Computed values

At the PET-OMat-S (machine-learned potential) level, SrIn2P2 in P63/mmc shows a mean lattice thermal conductivity at 300 K of 5.590 W/(m K), a lattice thermal conductivity across the c axis at 300 K of 5.985 W/(m K), a lattice thermal conductivity along the c axis at 300 K of 4.801 W/(m K) and a mean lattice thermal conductivity at 300 K with a single isotope of each element of 5.607 W/(m K).

According to sX-LDA, triclinic Ge1 Hf1 O7 Si1 Sn1 in P1 (uniaxial [001] strain of -2.4%) has a calculated smallest direct gap of 3.855 eV.

According to LDA, triclinic Br2 Cl6 I3 Sb1 in P-1 has a calculated band gap of 0.89 eV.

At the optB86b-vdW level, tetragonal In3 Ti1 in I4/mmm shows an energy of formation of -0.07 eV/atom.

At the GAM level, In3Al2P2Sb3 in R3m (-1.5% biaxial strain in the (0001) plane) (remark: without LO-TO splitting) shows a top optical phonon of 403 cm-1.

At the HSE06 level, In4GaP4As in I-4m2 shows a calculated band gap of 1.23 eV.

At the PBEsol level, tetragonal Cu1 N2 S2 Y3 in P-4m2 shows a calculated band gap of 0.64 eV.

According to SCAN, cubic Co3 Hf1 in Pm-3m has a density of states within about 0.2 eV of the Fermi level of 0.359 states/eV per atom, a mean Fermi velocity of 3.034 10⁵ m/s, a spin polarisation near the Fermi level of -91.43 % and a largest spin moment on one atom of 1.154 μB.

According to r2SCAN+D3(BJ), triclinic Br3 I1 O1 Rb1 Ta1 in P1 has a mean electron mass of 1.62 m_e.

According to LDA, tetragonal Ag3 Bi1 Se4 in I-42m has a volume of 26.4 Å³/atom.

At the TPSS level, cubic Al2 Pd1 in Fm-3m shows a density of states within about 0.4 eV of the Fermi level of 0.404 states/eV per atom.

At the PET-OMat-S (machine-learned potential) level, monoclinic Au1 Ba2 In3 in Cm (under an applied pressure of 4 GPa) shows a volume of 29.0 Å³/atom.

At the PBEsol level, trigonal C1 Si1 Sn1 Zr1 in P3m1 shows a density of states within about 0.2 eV of the Fermi level of 0.546 states/eV per atom and a mean Fermi velocity of 2.678 10⁵ m/s.

At the r2SCAN level, orthorhombic Au2 Pt1 in Immm shows a density of states within about 0.2 eV of the Fermi level of 0.370 states/eV per atom, a mean Fermi velocity of 8.450 10⁵ m/s, a Drude plasma energy (mean over directions) of 6.838 eV and a resistivity times mean free path, ρλ (mean over directions) of 10.01 10⁻¹⁶ Ω m².

At the r2SCAN+SOC level, rhombohedral Ag1 In2 La1 in R3m shows a volume of 25.1 Å³/atom.

According to rev-vdW-DF2, orthorhombic Br1 Cl5 Ge1 K1 Tl1 in Imm2 has an elastic Debye temperature of 176.4 K.

At the PBEsol+D3(BJ) level, rhombohedral Ge2 Mg1 in R-3m shows a density of states within about 0.4 eV of the Fermi level of 0.263 states/eV per atom.

According to PBEsol, CaAgGa3 in I-4m2 (on the lattice of CaMgGa3) has a resistivity times mean free path, ρλ (along c) of 14.99 10⁻¹⁶ Ω m².

According to MS2, orthorhombic B2 Ru1 in Pmmn has a density of states within about 0.2 eV of the Fermi level of 0.184 states/eV per atom.

At the HSE06 level, orthorhombic Ge3 Si7 in Imm2 shows a calculated smallest direct gap of 0.982 eV.

According to LDA, cubic Al1 Te1 in Fm-3m (uniaxially strained by +1.5% along [001], zero transverse strain) has a density of states within about 0.2 eV of the Fermi level of 0.435 states/eV per atom, a mean Fermi velocity of 9.913 10⁵ m/s, an energy relative to the unstrained cell of 1.793 meV/atom and a uniaxial stress, positive in tension of 1.669 GPa.

At the PBEsol level, hexagonal Co2 Cr1 in P6_3/mmc (remark: without LO-TO splitting) shows a top optical phonon of 345 cm-1.

At the PBEsol level, orthorhombic Hf1 O8 Si2 Sn1 in Cmmm shows an energy of formation of -2.61 eV/atom.

At the r2SCAN level, tetragonal Hf1 Ru2 Sb2 Zr1 in P-4m2 shows a volume of 20.8 Å³/atom.

At the r2SCAN+rVV10 level, cubic Ba6 Hf1 O8 in Fm-3m shows a calculated smallest direct gap of 2.672 eV.

According to PBEsol, monoclinic Al1 In1 Te2 in Cc has a density of 5.511 g/cm³, a mean distance to the nearest neighbour of 2.787 Å, a lattice constant a of 10.60 Å, a lattice constant b of 8.460 Å, a lattice constant c of 6.984 Å and a β of the conventional cell of 130.2 °.

At the HSE06 level, rhombohedral Mo3 V2 in R-3m shows a bulk modulus of 256 GPa.

According to MACE-MPA-0 (machine-learned potential), cubic Ga1 Mn1 in P2_13 (under an applied pressure of 15 GPa) has a lowest optical phonon at the zone centre (negative if imaginary) of 80.44 cm⁻¹.

At the r2SCAN level, Al3N2P in Imm2 shows a volume of 13.1 Å³/atom.

According to revM11, rhombohedral Al1 N4 Sc2 Y1 in R-3m (under an applied pressure of 3 GPa) has a calculated smallest direct gap of 8.239 eV.

At the PET-OMat-S (machine-learned potential) level, YTiWIr2 in I-4m2 shows an energy of formation of -0.58 eV/atom.

According to r2SCAN, rhombohedral Ga4 In1 P5 in R3m (uniaxial [0001] strain of -1%) (remark: without LO-TO splitting) has a top optical phonon of 394 cm-1.